When ordered ScSb0.75P0.25 (Cmmm) is calculated with r2SCAN meta-GGA, the interband contribution to ε2 at 0.5 eV is 7.5, the interband contribution to ε2 at 0.75 eV is 7.0, the interband contribution to ε2 at 1 eV is 14, the interband contribution to ε2 at 1.25 eV is 17, the interband contribution to ε2 at 1.5 eV is 16 and the interband contribution to ε2 at 2 eV is 12.